According to r2SCAN+rVV10, K2NiF6 in Fm-3m has a density of 3.33 g/cm³ and an E_coh per atom of 3.87 eV atom⁻¹.
At the DFT-r2SCAN level, Mg2Ir5CuB2 in P4/mbm shows a density of 14.30 g/cm³, a formation energy ΔE_cp relative to the most competing phases of -21 meV atom⁻¹, an E_coh per atom of 5.95 eV atom⁻¹ and a density of states at the Fermi level of 0.38 per eV per atom.